rev-vdW-DF2 run on one Sb atom filling a monovacancy 1.4 Å beneath the Mo(100) surface finished: height of Sb above the clean surface's top atoms = -0.85 Å, displacement of Sb from the lattice site = 0.59 Å, distance from Sb to the nearest Mo = 2.91 Å, Bader charge of Sb = -0.43 e, largest displacement of a host atom = 0.74 Å
rev-vdW-DF2 run on Al-terminated NiAl(100) surface with one Al atom at 2.9 Å depth replaced by Sb finished: height of Sb above the clean surface's top atoms = -2.79 Å, displacement of Sb from the lattice site = 0.06 Å, distance from Sb to the nearest Ni = 2.58 Å, distance from Sb to the nearest Al = 2.95 Å, Bader charge of Sb = -0.07 e, largest displacement of a host atom = 0.18 Å
rev-vdW-DF2 run on Sb at one outermost-plane Si site of the Si-terminated hexagonal MoSi₂(101̄1) slab finished: height of Sb above the clean surface's top atoms = 0.39 Å, displacement of Sb from the lattice site = 0.39 Å, distance from Sb to the nearest Si = 2.64 Å, distance from Sb to the nearest Mo = 2.85 Å, Bader charge of Sb = 0.00 e, largest displacement of a host atom = 0.16 Å
rev-vdW-DF2 run on Al/Ru-terminated RuAl(110) with one Al atom 4.2 Å below the surface replaced by Sb finished: height of Sb above the clean surface's top atoms = -4.20 Å, displacement of Sb from the lattice site = 0.02 Å, distance from Sb to the nearest Ru = 2.61 Å, distance from Sb to the nearest Al = 3.04 Å, Bader charge of Sb = 0.48 e, largest displacement of a host atom = 0.09 Å
rev-vdW-DF2 run on one Sb atom filling a single Si vacancy in the uppermost plane of the Ni/Si-terminated NiSi (010) facet, lattice constants ordered b < a < c finished: height of Sb above the clean surface's top atoms = 0.57 Å, displacement of Sb from the lattice site = 0.62 Å, distance from Sb to the nearest Ni = 2.55 Å, distance from Sb to the nearest Si = 3.06 Å, Bader charge of Sb = 0.18 e, largest displacement of a host atom = 0.06 Å